Simulation summary

| crystal | system | functional | remark | result |
|---|---|---|---|---|
| amorphous In-Ga-Zn oxide (In:Ga:Zn = 1:4:1) | O atom (bonded to 1 In and 2 Ga at 1.85 to 2.20 Å), defect-free, quenched sample 3 | r2SCAN with semicore states | such values missed their lab check; a learned potential made the glass | quadrupole coupling C_Q of ¹⁷O 5.56 MHz |
| non-crystalline In–Ga–Zn oxide with [In]:[Ga]:[Zn] = 2:1:2 | O atom (bonded to 1 In, 1 Ga and 1 Zn; 3.33 Å from the defect) at an O vacancy (charge 0; the missing O was bonded to 1 In and 3 Zn; nearest metals Zn at 1.5 Å, In at 1.9 Å, Zn at 2.3 Å, Zn at 2.5 Å and Zn at 3.7 Å) | r2SCAN | such values missed their lab check; a learned potential made the glass | quadrupole coupling C_Q of ¹⁷O 5.24 MHz; field-gradient asymmetry η 0.23 |
| amorphous Ga<sub>2</sub>O<sub>3</sub> | O atom (neighbours Ga at 1.84 Å (which has 4 O), Ga at 1.91 Å (4 O), Ga at 2.01 Å (3 O); 2.95 Å from the defect) at an O vacancy (charge 0; the missing O was bonded to 3 Ga; nearest metals Ga at 1.4 Å, Ga at 1.5 Å, Ga at 2.3 Å, Ga at 3.3 Å and Ga at 3.3 Å) | r2SCAN | such values missed their lab check; a learned potential made the glass | quadrupole coupling C_Q of ¹⁷O 6.08 MHz; field-gradient asymmetry η 0.49 |
| amorphous Ga-Zn oxide (Ga:Zn = 1:1) | O atom (bonded to 2 Ga and 1 Zn; 3.60 Å from the defect) at an O vacancy with one H 3.9 Å away (charge -1; as H on metal; the missing O was bonded to 3 Ga; the metals nearest to the vacant site are Ga at 1.3 Å, Ga at 1.5 Å, Zn at 1.8 Å, Zn at 3.2 Å and Zn at 3.3 Å) | HSE06 on r2SCAN geometries | such values missed their lab check; a learned potential made the glass; metals trap two of the electrons | quadrupole coupling C_Q of ¹⁷O 5.71 MHz |
| non-crystalline In-Ga oxide of metal composition In:Ga = 3:1 | O atom (bonded to 4 In at 2.15 to 2.22 Å), quenched, defect-free, sample ID 5 | r2SCAN with semicore states | such values missed their lab check; a learned potential made the glass | quadrupole coupling C_Q of ¹⁷O -1.83 MHz |
| non-crystalline In-Ga oxide of metal composition In:Ga = 2:1 | O atom (bonded to 1 In and 2 Ga; 3.97 Å from the defect) at interstitial H (charge -1; as a hydroxyl; nearest metals In at 2.4 Å, In at 2.5 Å, In at 2.5 Å, In at 2.6 Å and Ga at 3.0 Å) | LAK on r2SCAN geometries | such values missed their lab check; a learned potential made the glass; metals trap two of the electrons, and in HSE06 such forms are almost never as stable as charge +1; includes a lasting rearrangement of the glass | quadrupole coupling C_Q of ¹⁷O 3.70 MHz |
| amorphous Ga-Zn oxide (Ga:Zn = 2:1) | O atom (bonded to 3 Ga and 1 Zn; 2.58 Å from the defect) at an O vacancy holding one H (charge +1; as H on metal; the missing O was bonded to 3 Ga; nearest metals Ga at 1.7 Å, Ga at 2.1 Å, Ga at 3.0 Å, Ga at 3.0 Å and Zn at 3.1 Å) | HSE06 on r2SCAN geometries | such values missed their lab check; a learned potential made the glass; the sign means little, as η is near 1 | quadrupole coupling C_Q of ¹⁷O 2.83 MHz |
| non-crystalline In–Ga–Zn oxide with [In]:[Ga]:[Zn] = 1:1:4 | O atom (bonded to 2 In and 2 Zn at 1.92 to 2.21 Å), quenched, defect-free, sample ID 6 | r2SCAN with semicore states | such values missed their lab check; a learned potential made the glass | quadrupole coupling C_Q of ¹⁷O 1.96 MHz |